DFT results

| compound | space group | system | theory | remark | result |
|---|---|---|---|---|---|
| aniline adsorbed on W(110), with half a layer of O in threefold hollows (2×1) | - | adsorbed as the whole molecule, 0.88 per square nanometre | r²SCAN+rVV10 | - | net Bader charge of the adsorbate 0.14 e; ΔΦ_ads -0.87 eV |
| gaseous Ta(NEt)F3⁻ | - | doublet, anion of: (ethylimido)trifluorotantalum | ωB97X-D3(BJ) | - | Hirshfeld charge on Ta 0.50 e; Hirshfeld charge on the ethylimido ligand -0.50 e; minimum Hirshfeld charge on a single F atom -0.35 e; highest Hirshfeld charge on any F atom -0.32 e; integrated spin density on the Ta atom (Hirshfeld partitioning) 0.87; Hirshfeld spin population on the ethylimido ligand 0.03 |
| benzaldehyde adsorbed on Si(100)-(2×1), with one OH and one H on each dimer, and every OH on the same side of the row | - | coverage 0.85 per nm², intact | r²SCAN+rVV10 | at best metastable, as a reacted form is lower in r2SCAN+rVV10 | O-H(surf)···O hydrogen bond length (shortest, H···O) 1.78 Å; maximum adsorption-induced C–C bond length change -0.023 Å; largest-magnitude change in C-O bond length on adsorption (signed) 0.021 Å |
| alpha-Al2O3 | R-3c, #167 | C interstitial defect, total magnetization (μB): 0 for q = 0, 1 for q = -1 | r2SCAN | a lower electronic state was found; such barriers missed their lab check, and real ones can be far lower | classical barrier for electron capture at charge state 0 (configuration-coordinate diagram) 0.40 eV; Marcus electron-capture barrier, q = 0 0.30 eV; Marcus barrier for valence-band hole capture by the -1 charge state 0.81 eV |
| ferroelectric Pca2_1 Hf0.5Zr0.5O2(001) film sandwiched between Ti-terminated TiN(111) electrodes under short-circuit conditions | - | 8 cation planes thick, ordered alloy, at -2% biaxial strain, rock-salt TiN strained to fit the film, abrupt single-domain model, polarization counted from cubic fluorite, planes counted from the interface that the polarization points away from | r²SCAN+rVV10 | not checked against measurements | layer-projected DOS at the Fermi energy, cation layer 1 0.22 per eV per cation; layer-projected DOS at the Fermi energy, cation layer 2 0.011 per eV per cation; layer-projected DOS at the Fermi energy, cation layer 3 0.0014 per eV per cation; layer-projected DOS at the Fermi energy, cation layer 4 0.00022 per eV per cation; layer-projected DOS at the Fermi energy, cation layer 5 0.00053 per eV per cation; layer-projected DOS at the Fermi energy, cation layer 6 0.0074 per eV per cation |
| H-terminated Si0.5Ge0.5(100)-(2×1) (one H per dimer atom) | - | reacted EtCOOH (turned into C3H7O2 (with H from the slab, on Si)), at a coverage of 0.82/nm² | r²SCAN on r²SCAN+rVV10 geometries | one random arrangement of the alloy; other products may be lower | change in vacuum level on adsorption (after minus before) -0.35 eV |
| Mg substituting for Al at the 180° domain wall on (21-30) in wurtzite AlN | - | kinked IDB* (one kink per 2½ cells) advancing by kink motion, -2% biaxial strain in the plane normal to the polar axis, defect charge -1, wall area per defect 81 Å² | r²SCAN on r²SCAN+rVV10 geometries | not checked against measurements | domain-wall motion barrier without the defect, for the same wall area 1.248 eV |
| reaction Mo((CH3)3CN)(NH2)* → Mo((CH3)3CNH)(NH)* on Mo/N-terminated β-Mo2N(001) | - | - | rev-vdW-DF2 | this method missed its lab check; the program warned about an electronic state; a much lower path may exist | reaction barrier measured from the adsorbed reactant 2.64 eV |
| gaseous SbMe2(OiPr) | - | - | PBE0-D3(BJ) | - | μ 0.92 D; E_HOMO -6.60 eV; calculated H-L gap 6.08 eV; E_ZPE 446.3 kJ mol⁻¹; standard molar entropy at 298 K 445 J/(mol K); calculated harmonic wavenumber of the strongest IR absorption band 1163 1/cm |
| elementary step AlH3Br* → AlH2Br* + H* at the Al/Sc-terminated (111) surface of Al3Sc | - | - | optB88-vdW//rev-vdW-DF2 | this method puts whole depositions too far uphill | reaction energy for separately adsorbed reactants and products -0.41 eV |
| CH3 adsorbate on non-crystalline SiO2 with an areal density of 4.1 OH groups per nm² | - | adsorbed as the whole molecule, 0.69 per square nanometre | r²SCAN+rVV10 | one small patch, and a learned potential made the glass; the surface is metastable, as it has a lower form | net Bader charge of the adsorbate 0.01 e; shift in the local vacuum level above the surface upon adsorption 0.00 eV; unsigned net spin moment of the adsorbate by Hirshfeld population analysis 0.95 Bohr magnetons |
| C | Fd-3m, #227 | substitutional Br | HSE06 | - | ZPL for capture of a valence-band hole (initial charge state 0) 3.02 eV; Franck–Condon shift for hole capture at charge 0 0.61 eV; average phonon energy for hole capture in charge state 0 75 meV; Huang–Rhys factor (lower bound) for hole capture in the 0 charge state 8.2; classical barrier height E_b for nonradiative h⁺ capture at q = 0 2.36 eV; PL band maximum ħω_max for radiative capture of a VBM hole in charge state 0 2.41 eV |
| amorphous oxide with a metal composition of In:Ga:Zn = 3:1:1 | - | In atom (bonded to 5 O at 2.05 to 2.17 Å), no defects, quench #1 | r²SCAN with semicore states | such values missed their lab check, which had only other elements; a learned potential made the glass | C_Q(¹¹⁵In) 178 MHz |
| bare Mo(110) slab | - | reaction MoCl5 → MoCl4* + Cl* at a full inhibitor layer of trimethylamine (bound by NMe3 → C3H8N* + ½ H2; 3.3 per nm²), 10 Pa gas pressure, 1.54 nm² cell | transition-state theory on optB88-vdW//r²SCAN+rVV10 | not checked against measurements; the inhibitors move aside, over an unknown barrier; with estimated vibrations | Arrhenius activation energy of the reaction from the adsorbed state at 400 °C 0.09 eV; log10 of the first-order rate constant for reaction of the adsorbed species, in s⁻¹, at 400 °C 12.5; log k_b (base 10, backward reaction, s⁻¹) at 400 °C 11.1; log10 of the forward turnover frequency in s⁻¹ at 400 °C, neglecting the reverse reaction 4.1 |
| Si3≡C• dangling bond near the SiO2/4H-SiC polar-face interfaces, model 4 | - | 1.0 Å into the 4H-SiC from its (000-1) carbon-face interface with SiO2 (interface 2) | HISS | one site in one model; shallow levels aren't counted | equilibrium charge state for E_F = E_VBM of 4H-SiC 0.00 e; most stable charge state when E_F lies at the CBM of 4H-SiC -1 e |
| amorphous InGaZnO4 (a-InGaZnO4) | - | O atom (neighbours Zn at 1.95 Å (which has 3 O), Zn at 1.98 Å (4 O), In at 2.15 Å (6 O), In at 2.34 Å (6 O); 2.83 Å from the defect) at an O vacancy holding one H (charge 0; as H on metal; the missing O was bonded to 1 In, 1 Ga and 1 Zn; nearest metals In at 1.9 Å, Zn at 2.0 Å, Ga at 2.3 Å, In at 2.8 Å and In at 3.5 Å) | r2SCAN | a learned potential made the glass; it may ionize in a larger cell; this form is never the stable one in HSE06 | s-projected atomic spin population (PAW sphere) 0.006 electrons; p-projected spin density integrated over the atomic PAW sphere 0.045 electrons |